Simulation summary

At the r²SCAN level, Ga4AlAsPSb3 (space group Cm) shows a hole mass (harmonic mean over directions) of 0.127 m_e.
At the GGA-PBE level, Pb3ZrTi2O9 (space group P4mm) ((001) in-plane biaxial strain of +2.25%, no out-of-plane cell relaxation) shows a hole mass (harmonic mean over directions) of 0.701 m_e.
According to r²SCAN, AlPO4 (space group I-4) (-2.25% biaxial strain parallel to (001)) (remark: doubtful) has a hole mass (harmonic mean over directions) of 5.835 m_e.
At the GGA-PBEsol level, In2AlP2As (space group Imm2) shows a hole mass (harmonic mean over directions) of 0.173 m_e.
At the LDA level, cubic CsPbCl3 shows a hole mass (harmonic mean over directions) of 0.138 m_e, a shear modulus (Hill average) of 10.84 GPa, a Young's modulus (Hill average) of 28.99 GPa, an elastic constant C11 of 71.35 GPa and an elastic constant C12 of 8.93 GPa. In experiments on it, the shear modulus is 5.67 GPa (cubic perovskite, single crystal, 323 K, isotropic Hill average from single-crystal elastic constants, ultrasonic pulse).
At the r²SCAN level, InGa2Al2N5 (space group R3m) shows a hole mass (harmonic mean over directions) of 0.677 m_e.
According to GGA-PBEsol, SiGe3O8 (space group C2) (uniaxial strain ∥ [100]: +3%, transverse dimensions constant) (remark: doubtful) has a hole mass (harmonic mean over directions) of 2.827 m_e.
At the GGA-PBEsol level, Pb2ZrSnSe6 (space group Cm) shows a hole mass (harmonic mean over directions) of 0.789 m_e.
According to LDA, LiAlBr4 (space group Cmmm) has a hole mass (harmonic mean over directions) of 1.058 m_e.
At the SCAN level, Ca3SnSe4 (space group Pmmm) shows a hole mass (harmonic mean over directions) of 0.250 m_e.
At the GGA-PBEsol level, Sc2Y2Al3N7 (space group Cm) shows a hole mass (harmonic mean over directions) of 0.467 m_e.
According to GGA-PBE, Zn2HfO4 (space group Fd-3m) (remark: doubtful) has a hole mass (harmonic mean over directions) of 1.677 m_e.
At the PBE+D3(BJ) level, AlB7N8 (space group P-6m2) shows a hole mass (harmonic mean over directions) of 1.335 m_e.
At the GGA-PBEsol level, spinel Si3N4 ((001) in-plane biaxial strain of +2.4%, no out-of-plane cell relaxation) (remark: doubtful) shows a hole mass (harmonic mean over directions) of 0.798 m_e.
According to GGA-PBEsol, GaAl5P2Sb4 (space group Cm) has a hole mass (harmonic mean over directions) of 0.249 m_e.
According to PBE+D3(BJ), InGa2BN4 (space group Cm) (at 20 GPa) has a hole mass (harmonic mean over directions) of 0.538 m_e.
At the PBE+D3 level, MgZnO2 (space group P3m1) (-0.75% [0001] uniaxial strain) shows a hole mass (harmonic mean over directions) of 1.088 m_e.
According to GGA-PBE, Al2PAs (space group P-4m2) (on the lattice of Ga2PAs) has a hole mass (harmonic mean over directions) of 0.278 m_e.
According to GGA-PBEsol, ilmenite CdSnO3 (space group R-3) (+2.4% [0001] uniaxial strain) (remark: doubtful) has a hole mass (harmonic mean over directions) of 2.378 m_e.
According to LDA, LaSb5O12 (space group R-3m) (+1.5% biaxial strain in the (0001) plane) (remark: doubtful) has a hole mass (harmonic mean over directions) of 2.071 m_e.
At the rev-vdW-DF2 level, SrMgTi2O6 (space group I4mm) (remark: doubtful) shows a hole mass (harmonic mean over directions) of 1.460 m_e.
At the AM05 level, RbO4I (space group F-43m) (remark: doubtful) shows a hole mass (harmonic mean over directions) of 2.565 m_e.
According to GGA-PBE, K2GeO3 (space group C2/c) (remark: doubtful) has a hole mass (harmonic mean over directions) of 3.691 m_e.
According to GGA-PBEsol, NaLaTi2O6 (space group Amm2) (-2.4% biaxial strain parallel to (010)) (remark: doubtful) has a hole mass (harmonic mean over directions) of 1.237 m_e.
At the mBJ level, CdBeF4 (space group Cmmm) shows a hole mass (harmonic mean over directions) of 1.732 m_e.
At the GGA-PBE level, Sn2BiTaO6 (space group Pmm2) (remark: doubtful) shows a hole mass (harmonic mean over directions) of 0.831 m_e.
At the GGA-PBEsol level, RbLaAu4O8 (space group I-4) (-2.4% biaxial strain parallel to (001)) (remark: doubtful) shows a hole mass (harmonic mean over directions) of 3.168 m_e.
According to GGA-PBEsol, Ba3Pb3P4S16 (space group C2/m) has a hole mass (harmonic mean over directions) of 0.880 m_e.
According to LAK, SnSi3O8 (space group Immm) has a hole mass (harmonic mean over directions) of 1.361 m_e.
At the GGA-PBE level, Cs3Cl2Br (space group Immm) (remark: doubtful) shows a hole mass (harmonic mean over directions) of 1.947 m_e.
At the LDA level, theta-Al2O3 (space group C2/m) (-1.6% biaxial strain parallel to (001)) shows a hole mass (harmonic mean over directions) of 4.118 m_e.
According to r²SCAN, HfGeZrTiO8 (space group I-4) ((001) in-plane biaxial strain of +2.4%, no out-of-plane cell relaxation) has a hole mass (harmonic mean over directions) of 2.459 m_e, an energy relative to the unstrained cell of 19.93 meV/atom and a mean in-plane stress, positive in tension of 12.80 GPa.